Within DFT (PBEsol), the (100) face of ThAsS (P4/nmm) (film thickness 7.9 Å) is found to have an EA of 4.1 eV. Within r2SCAN meta-GGA, Mg$_2$ZnCdSSe$_3$ (Cm) is found to have a mean atomic volume of 25 Å3/atom. A (001)-oriented film of Pb$_8$Te (thickness ≈ 10 Å) was studied in r2SCAN meta-GGA, where its near-Fermi-level density of states (DOS, window half-width ≈ 0.2 eV) equals 0.481 states/eV per atom. IrRh$_2$Pt$_{12}$ (I4/m) was studied in PET-OMat-S (machine-learned potential), where its mean atomic volume equals 15 Å3/atom. Within rev-vdW-DF2, Hf3Mn3GaSb2 (P-62m) is found to have a net magnetic moment μ of 0.8 μB per atom. The (110) face of TaNb$_2$W$_8$ (C2/m) (film thickness 9.3 Å) was studied in r2SCAN meta-GGA, where its near-Fermi-level density of states (DOS, window half-width ≈ 0.2 eV) equals 0.786 states/eV per atom. MgZnGa2Al2O8 (Imm2) was studied in GW (G0W0@r2SCAN), where its calculated largest E$_g$ near the Fermi energy equals 6.048 eV and its calculated HOMO-LUMO energy gap ΔE$_{HL}$ equals 6.048 eV. Within DFT (PBEsol), a 2D form of TaOI$_2$ is found to have an EA of 4.1 eV.